TiO2 (anatase, 12 f.u.) with Ti partially replaced by 2 Mg and 4 Ta, lowest-energy arrangement identified, zero stress, space group P-1, ideal anatase cell setting with a ≤ b | DFT (PBEsol) (remark: the same calculation in PBEsol on the r2SCAN+rVV10 structure missed its lab check) | optical permittivity along a 5.62 | optical permittivity along b 5.59 | optical permittivity along c 5.17
gas-phase dissociation LaCl3(NHMe2) → LaCl2(NHMe2) + Cl | B2GP-PLYP-D3(BJ)//ωB97X-D3(BJ) (remark: not checked against measurements) | bond dissociation energy at 0 K 5.69 eV
Ru(10-15) with adsorbed cyclo-C(CH2CH3)CH2CH2CH2CH2 | rev-vdW-DF2 | net Bader charge on the adsorbate -0.11 e | work function change on adsorption (one adsorbate per 1.35 nm²) -0.78 eV | highest harmonic wavenumber of the adsorbate 3015 cm-1
hexagonal gallium nitride, As_N–B_Ga, ground-state structure at each charge state q | DFT (r2SCAN) (remark: not checked against measurements) | lowest principal value of the elastic dipole (positive if it expands the crystal) (charge +2, Fermi level at the valence band top) 2.9 eV | middle principal value of the elastic dipole (positive if it expands the crystal) (charge +2, Fermi level at the valence band top) 9.0 eV | highest principal value of the elastic dipole (positive if it expands the crystal) (charge +2, Fermi level at the valence band top) 18.7 eV
ceria (CeO2) (No. 225), CaF2 prototype, tensile axis ∥ [111], all other σ_ij = 0 | DFT (PBEsol) | true tensile stress (at 15% tensile strain) 11.9 GPa | true tensile stress (at 17.5% tensile strain) 11.7 GPa | true tensile stress (at 20% tensile strain) 11.1 GPa
3C-SiC (F-43m), La on C's site, charge +3, La relaxed off the site | hybrid DFT (HSE06) (remark: from a small supercell, whose images affect the defect strongly) | distance from La to Si (the 2 nearest Si among the neighbors of La and of its starting site) 2.50 Å | stretching force constant between La and Si (the 2 nearest Si among the neighbors of La and of its starting site) 14.1 eV/Å² | distance from La to C (the 4 nearest C among the neighbors of La and of its starting site) 2.59 Å | stretching force constant between La and C (the 4 nearest C among the neighbors of La and of its starting site) 3.6 eV/Å² | distance from La to Si (the 3rd to 4th nearest Si among the neighbors of La and of its starting site) 2.79 Å | stretching force constant between La and Si (the 3rd to 4th nearest Si among the neighbors of La and of its starting site) 7.8 eV/Å²
Si on the Ni sublattice at the Σ7 (321)[-111] symmetric tilt GB of CsCl-ordered NiAl, one segregated atom for every 0.92 nm² of boundary | DFT (PBEsol) (remark: not checked against measurements) | Rice-Wang change in the work of separation per solute atom (negative if embrittling) (solute left where the cleavage finds it) -0.44 eV
wurtzite Al0.67Sc0.33N containing 2.08 at.% gadolinium relative to total cations, fully relaxed, single Al31Sc16GdN48 SQS, single domain | DFT (PBEsol) (remark: the same calculation in r2SCAN+rVV10 missed its lab check) | piezoelectric constant d33 31.0 pm/V | piezoelectric constant d31 -11.1 pm/V | piezoelectric constant d15 -2.8 pm/V | piezoelectric constant d33,f of a clamped film (along c) 14.87 pm/V
bare, unpassivated (110) RuAl, O atom (bonded to C, and to Ru of the surface; one of 2 alike) of intact adsorbed CO2, surface coverage 1.00 nm⁻² | PBEsol ΔSCF on r²SCAN+rVV10 geometries (remark: its lab check passed, but had no case like this) | core-level O 1s binding energy (from the Fermi level, calibrated to one measured line) 530.89 eV
fluorine-terminated m-ZrO2(-111) with a F surface density of 18.0 nm⁻², reaction Zr* + 4 F* + 3 Sn(acac)2(g) → Zr vacancy + ZrF(acac)3(g) + 3 SnF(acac)(g) at a top Zr atom (originally bonded to already come out onto the surface, 6.4 Å from its site, and has 6 F), after surface restructuring, in a cell of 1.33 nm² | HSE06-D3(BJ)//r²SCAN+rVV10 (remark: r2SCAN+rVV10 missed its lab check on which materials etch; the surface has many rebuilt forms, and lower ones may exist; the surface is metastable, as it has a lower form) | overall reaction energy per atom removed 1.63 eV
H3PO4-promoted Si–N hydrolysis of the silicon nitride model cluster Si(NH2)2F-NH2 in water, 3 additional explicit water molecules, 1 M etchant, associative mechanism | ωB97M-V/SMD//B3LYP-D4 (remark: this method missed its lab check) | Gibbs energy of the third transition state relative to the separated reactants (2 H transfers, 25 °C) -29.8 kJ/mol | Gibbs energy of the fourth intermediate relative to the separated reactants (adduct, 25 °C) -40.6 kJ/mol | Gibbs energy of the fourth transition state relative to the separated reactants (Si-O forms and H transfer, 25 °C) -20.3 kJ/mol | Gibbs energy of the fifth intermediate relative to the separated reactants (adduct, 25 °C) -104.6 kJ/mol | Gibbs energy of the fifth transition state relative to the separated reactants (Si-N breaks, 25 °C) -64.8 kJ/mol | Gibbs energy of the product complex relative to the separated reactants (25 °C) -103.4 kJ/mol
copper (Cu) (No. 225), Co_Cu | RPBE on r²SCAN geometries (remark: not checked against measurements) | solution energy (against bulk Co) 0.66 eV